Computed values

HISS gives substitutional N on an O site near the amorphous HfO2/amorphous InGa3Zn2O8 interface (0.1 Å into the amorphous InGa3Zn2O8 from interface 1, at a site bonded to 2 Hf + 1 In) (remark: one site in one model; a metastable level in HSE06; includes a wider rearrangement of the stack; not converged with the cell's size; the same calculation in HSE06 missed its lab check) a thermodynamic transition level ε(0/-1) relative to the valence band maximum of amorphous InGa3Zn2O8 of 2.75 eV.

TASK predicts that substitutional N on an O site near the amorphous Al2O3/amorphous InGa3Zn2O8 interface (2.5 Å into the amorphous InGa3Zn2O8 from interface 1, at a site bonded to 2 Ga + 2 Zn) (remark: one site in one model; includes a wider rearrangement of the stack; not converged with the cell's size; an unsure charge correction; the same calculation in HSE06 missed its lab check) has a thermodynamic transition level ε(+5/-1) relative to the valence band maximum of amorphous InGa3Zn2O8 of 1.25 eV.